First-principles data

Formula	Case	Method	Remark	¹⁷O quadrupole coupling C_Q (eQV_zz/h) [MHz]
amorphous InGaZnO$_{4}$ cooled from the melt at 270 K/ps	O atom (bonded to 2 In and 2 Zn at 2.07 to 2.19 Å), sample 2, generated by quenching, no defect introduced	HSE06 on r²SCAN geometries	such values missed their lab check; a learned potential made the glass	3.35